Crystal  System  Functional  Remark  Result
amorphous oxide with a metal composition of In:Ga:Zn = 1:4:1  102 O atoms, defect-free, quenched sample 5  r²SCAN with semicore states  such values missed their lab check; a learned potential made the glass  ¹⁷O C_Q magnitude averaged over all sites 4.69 MHz; magnitude of the ¹⁷O quadrupole coupling constant C_Q averaged over the 78 atoms with 3 metal nearest neighbors 5.21 MHz; magnitude of the ¹⁷O quadrupole coupling constant C_Q averaged over the 24 atoms with 4 metal nearest neighbors 3.01 MHz
non-crystalline In-Ga oxide of metal composition In:Ga = 2:1  108 O atoms, defect-free, quenched sample 4  r²SCAN with semicore states  such values missed their lab check; a learned potential made the glass  ¹⁷O C_Q magnitude averaged over all sites 3.38 MHz; magnitude of the ¹⁷O quadrupole coupling constant C_Q averaged over the 43 atoms with 3 metal nearest neighbors 4.58 MHz; magnitude of the ¹⁷O quadrupole coupling constant C_Q averaged over the 65 atoms with 4 metal nearest neighbors 2.59 MHz
amorphous Ga2O3  108 O atoms, defect-free, quenched sample 5  r²SCAN with semicore states  such values missed their lab check; a learned potential made the glass  ¹⁷O C_Q magnitude averaged over all sites 5.19 MHz; magnitude of the ¹⁷O quadrupole coupling constant C_Q averaged over the 6 atoms with 2 metal nearest neighbors 5.42 MHz; magnitude of the ¹⁷O quadrupole coupling constant C_Q averaged over the 94 atoms with 3 metal nearest neighbors 5.39 MHz; magnitude of the ¹⁷O quadrupole coupling constant C_Q averaged over the 8 atoms with 4 metal nearest neighbors 2.67 MHz
amorphous In-Ga oxide (In:Ga = 1:5)  108 O atoms, defect-free, quenched sample 7  r²SCAN with semicore states  such values missed their lab check; a learned potential made the glass  ¹⁷O C_Q magnitude averaged over all sites 4.79 MHz; magnitude of the ¹⁷O quadrupole coupling constant C_Q averaged over the 89 atoms with 3 metal nearest neighbors 5.19 MHz; magnitude of the ¹⁷O quadrupole coupling constant C_Q averaged over the 19 atoms with 4 metal nearest neighbors 2.91 MHz
amorphous oxide with a metal composition of In:Ga:Zn = 2:3:1  102 O atoms, defect-free, quenched sample 6  LAK on r²SCAN geometries  such values missed their lab check; a learned potential made the glass  ¹⁷O C_Q magnitude averaged over all sites 3.83 MHz; magnitude of the ¹⁷O quadrupole coupling constant C_Q averaged over the 68 atoms with 3 metal nearest neighbors 4.54 MHz; magnitude of the ¹⁷O quadrupole coupling constant C_Q averaged over the 33 atoms with 4 metal nearest neighbors 2.33 MHz